Simulation summary

formula; symmetry; method; Al-site bond length averaged over the 4 nearest neighbours [angstrom]
monoclinic AlHfZr4N6; C2/m, monoclinic; DFT-r2SCAN; 1.949